## monoclinic O5 P2 (No. 15)
r²SCAN results
density: 3.57 g/cm³
energy above competing phases: 63 meV/atom
cohesive energy: 5.03 eV/atom
experiment: O5 P2 (M (rhombohedral), R3c): density = 2.379 g/cm³ (78 K, gas volumetry); P4O10 (phase not stated): cohesive energy = 6734.3 kJ/mol (enthalpy of atomisation at 298 K)